Calculations on a sheet of PtTeCl2 (P-1) (2 layers) with DFT-r2SCAN yield an ionization potential of 7.07 eV.
Calculations on the (11-20) rhombohedral NaScS<sub>2</sub> surface (#166) (7.4 Å thin film) with DFT-r2SCAN yield an ionization potential of 5.44 eV.
With GAM, we obtain for a sheet of Pt4S3Se5 (remark: doubtful) an ionization potential of 5.67 eV.
Calculations on the (010) triclinic CsVSSe<sub>2</sub> surface (#2) (13.1 Å thin film) with DFT-r2SCAN yield an ionization potential of 3.39 eV.
Calculations on a free-standing 2D crystal of monoclinic Hf<sub>2</sub>S<sub>3</sub>Se (#11) (1 monolayer) with HISS yield an ionization potential of 7.00 eV.
With HSE12s, we obtain for the (100) tetragonal Li<sub>4</sub>OBr<sub>2</sub> surface (#139) (9.7 Å thin film) an ionization potential of 6.76 eV.
With DFT-HSE06, we obtain for the (010) surface of MgBeCd2Te4 (Cm) (4.4 Å film) an ionization potential of 6.09 eV.
Calculations on the (001) tetragonal yttrium orthoniobate surface (13.6 Å thin film) with r2SCAN+D3(BJ) yield an ionization potential of 7.57 eV.
With HSE06+D3, we obtain for a free-standing 2D crystal of monoclinic SnZnS<sub>2</sub> (#8) (number of layers: 2) (remark: doubtful) an ionization potential of 6.34 eV.
Calculations on a (11-20) film of MgCu2Se2 (about 8 Å thick (on the ordered crystal's own axes), with Te for the outermost Se) with DFT-r2SCAN yield an ionization potential of 4.55 eV.
With HISS, we obtain for the (11-20) trigonal In<sub>2</sub>Ga<sub>2</sub>P<sub>3</sub>As surface (#156) (8.0 Å thin film) an ionization potential of 5.95 eV.
Calculations on a free-standing 2D crystal of monoclinic SnFBr (#11) (1 monolayer) with r2SCAN+rVV10 (remark: doubtful: the cells may differ in a second way, such as a distortion that only some of them made, so their differences needn't come from the stated change) yield an ionization potential of 6.14 eV.